DFT results

low quartz (silica), interstitial Au atom (Au<sub>i</sub>), charge +2, spin 1/2, about C2 symmetry, nucleus: Si with 4 O at 1.59 to 1.66 Å, 3.33 Å from the atom with the most spin, mean of 2 alike by DD-PBE0 on HSE06 geometries => atomic spin population (Voronoi partitioning) -0.001 electrons
monoclinic hafnium oxide [P2<sub>1</sub>/c], interstitial N atom (N<sub>i</sub>), charge +2, spin 1/2, about C1 symmetry, nucleus: Hf with 7 O at 2.03 to 2.26 Å and 1 N at 2.93 Å, 2.93 Å from the atom with the most spin by DD-PBE0 on HSE06 geometries => atomic spin population (Voronoi partitioning) 0.007 electrons
wurtzite aluminum nitride [P6<sub>3</sub>mc], vacancy–C complex (V<sub>N</sub>–C<sub>N</sub>), charge +3, spin 1/2, about Cs symmetry, nucleus: C with 4 Al at 1.89 to 2.08 Å, part of the defect and with the most spin by r2SCAN on HSE06 geometries => atomic spin population (Voronoi partitioning) 0.620 electrons
zinc-blende SiGe [F-43m], vacancy–P complex (V<sub>Si</sub>–P<sub>Si</sub>), an ordered alloy, charge 0, spin 1/2, about C1 symmetry, nucleus: Si with 4 Ge at 2.40 to 2.41 Å, 2.4 Å from the atom with the most spin by HSE06 hybrid DFT (remark: the ground state is unsure) => atomic spin population (Voronoi partitioning) 0.045 electrons, atomic s spin population ρ<sub>s</sub> (PAW sphere) 0.001 electrons, local p-channel spin population (PAW-sphere projection) 0.010 electrons, d contribution to the site's PAW-sphere spin magnetisation 0.003 electrons
beta-silicon nitride, Si-site vacancy (V<sub>Si</sub>), charge -3, spin 1/2, about Cs symmetry, nucleus: Si with 4 N at 1.66 to 1.76 Å, 3.7 Å from the atom with the most spin, mean of 2 alike by DD-PBE0 on HSE06 geometries => atomic spin population (Voronoi partitioning) 0.008 electrons
3C-SiC [F-43m], vacancy of C next to a vacancy of Si, 3C polytype, charge +1, spin 3/2, about C3v symmetry, nucleus: Si with 3 C at 1.86 to 1.87 Å, 3.78 Å from the atom with the most spin, mean of 3 alike by PBEsol on HSE06 geometries (remark: a state with opposed spins is lower; not HSE06's ground state) => atomic spin population (Voronoi partitioning) 0.018 electrons
HZO [Pc], vacancy–Al complex (V<sub>O</sub>–Al<sub>Hf</sub>), polar orthorhombic phase, Hf and Zr in alternate (001) planes, charge +2, spin 1/2, on the O site with 2 Hf and 2 Zr at a mean 2.19 Å, about C1 symmetry, nucleus: Hf with 7 O at 2.05 to 2.29 Å, 3.75 Å from the atom with the most spin by PBEsol on HSE06 geometries => atomic spin population (Voronoi partitioning) 0.000 electrons
diamond cubic silicon, interstitial Nb atom (Nb<sub>i</sub>), charge +1, spin 1, about C3v symmetry, nucleus: Si with 4 Si at 2.35 to 2.36 Å, 5.95 Å from the atom with the most spin, mean of 6 alike by HSE06 hybrid DFT (remark: sensitive to the k-mesh) => atomic spin population (Voronoi partitioning) 0.007 electrons, atomic s spin population ρ<sub>s</sub> (PAW sphere) 0.001 electrons, local p-channel spin population (PAW-sphere projection) 0.003 electrons
hafnium silicate [I4<sub>1</sub>/amd], Al substituting for Si (Al<sub>Si</sub>), charge 0, spin 1/2, about Cs symmetry, nucleus: Si with 4 O at 1.62 to 1.63 Å, 3.29 Å from the atom with the most spin by PBEsol on HSE06 geometries (remark: a lower, rearranged state exists) => atomic spin population (Voronoi partitioning) -0.001 electrons
rutile tin dioxide [P4<sub>2</sub>/mnm], tin–oxygen divacancy (V<sub>Sn</sub>–V<sub>O</sub>), charge -1, spin 1/2, about C1 symmetry, nucleus: Sn with 6 O at 2.06 to 2.09 Å, 3.58 Å from the atom with the most spin by PBEsol on HSE06 geometries => atomic spin population (Voronoi partitioning) -0.001 electrons
zinc-blende GaAs [F-43m], N on As's site next to a vacancy of Ga, charge -2, spin 1/2, about C1 symmetry, nucleus: Ga with 4 As at 2.47 to 2.50 Å, 5.77 Å from the atom with the most spin by DD-PBE0 on HSE06 geometries => atomic spin population (Voronoi partitioning) 0.034 electrons
disilicon dinitride oxide [Cmc2<sub>1</sub>], P substituting for Si (P<sub>Si</sub>), charge 0, spin 1/2, about C1 symmetry, nucleus: Si with 1 O at 1.65 Å and 3 N at 1.72 to 1.73 Å, 3.02 Å from the atom with the most spin by DD-PBE0 on HSE06 geometries (remark: this charge is never the stable one) => atomic spin population (Voronoi partitioning) 0.004 electrons
hexagonal La2O3 [P-3m1], interstitial H next to interstitial O, charge 0, spin 1/2, about Cs symmetry, nucleus: La with 7 O at 2.29 to 2.96 Å and 1 H at 2.81 Å, 4.1 Å from the atom with the most spin by DD-PBE0 on HSE06 geometries (remark: this charge is never the stable one) => atomic spin population (Voronoi partitioning) 0.018 electrons
monoclinic zirconia, interstitial Zr (Zr<sub>i</sub>), charge -1, spin 1/2, about C1 symmetry, nucleus: Zr with 7 O at 2.10 to 2.36 Å and 1 Zr at 2.63 Å, 5.11 Å from the atom with the most spin by DD-PBE0 on HSE06 geometries => atomic spin population (Voronoi partitioning) 0.146 electrons